Computed values

MS2 predicts that a neutral Zn-on-Hg antisite (site 1 of 2) in HgZnSe2 in P1 (32-atom cell) has a calculated maximum bandgap in the neighbourhood of the Fermi energy of 0.318 eV and a calculated E_LUMO − E_HOMO of 0.318 eV.